formula, space group, case, method, remark, result
Re2S3Se, Pm, "Bi substituting for Se, 1 in 4", revTPSS, -, DOS within ~0.4 eV of E_F 0.305 states/eV per atom
(111)-oriented Ru₂P surface, "Fm3̄m, no. 225", 15.8 Å slab, vdW-DF, doubtful: it includes the strain energy of another functional's geometry, γ_surf 1.6 J/m^2
(010)-oriented OsSbSe surface, "P2₁/c, no. 14", 6.3 Å slab, DFT-PBEsol, -, valence band maximum below the vacuum level 4.8 eV
(112̄0)-oriented Sn₂SeTe surface, "R3̄m, no. 166", 4.4 Å slab, DFT-PBE, -, γ_surf 0.1 J/m^2
(010)-oriented TiIrO₄ surface, "Cmmm, no. 65", 6.4 Å slab, DFT-PBE, -, DOS within ~0.2 eV of E_F 0.613 states/eV per atom
Sr₂TlAsI₂, "P6̄m2, no. 187", "at a (0001) biaxial strain of +0.75%, indices referred to the ordered structure's axes", DFT-PBE, -, theoretical widest band gap in the vicinity of the Fermi level 0.344 eV; theoretical HOMO-LUMO energy gap ΔE_HL 0.344 eV
Sn₂GeSi, "R3m, no. 160", -, DFT-PBE, -, a-axis length 4.342 Å; length of lattice vector c 21.25 Å; ρ 4.854 g cm⁻³; mean nearest-neighbour distance 2.645 Å; smallest separation between two non-hydrogen atoms 2.631 Å
ZrTiHf2C2N2, P4/mmm, -, r2SCAN+SOC, -, DOS within ~0.4 eV of E_F 0.249 states/eV per atom
Li2IrReO6, R-3, "neutral Re vacancy, 40-atom cell", DFT-PBE, -, mean outward NN displacement Δr around the defect 0.184 Å; maximum host-atom displacement 0.846 Å
Hg₃Mg₃Se₄S₂, "Cm, no. 8", -, PBE+D3(BJ), -, hole conductivity effective mass (directional harmonic mean) 0.192 mₑ
SnSiGe₂, "P3m1, no. 156", "neutral Ge-on-Sn antisite defect (site 2 of 3), simulation box of 36 atoms", DFT-PBEsol, -, theoretical HOMO-LUMO energy gap ΔE_HL 0.000 eV
(100)-oriented SnSi₂ surface, "I4₁/amd, no. 141", 8.2 Å layer with hydrogen surface passivation, DFT-PBEsol, -, valence band maximum below the vacuum level 4.4 eV
BiSb₃Se₆, "R3m, no. 160", -, SevenNet-l3i5+D3(BJ) (machine-learned potential), -, formation energy from the elements -0.3 eV atom⁻¹
Ga₂SeS, "P3m1, no. 156", "2D slab, N = 3 layers", HSE06@PBE, -, theoretical E_g (direct) 2.345 eV
PtCuAl4, I422, -, SevenNet-0 (machine-learned potential), -, formation energy from the elements -0.5 eV atom⁻¹
(112̄0)-oriented IrCuAl₃ surface, "P3m1, no. 156", 8.4 Å slab, revPBE, -, DOS within ~0.2 eV of E_F 0.375 states/eV per atom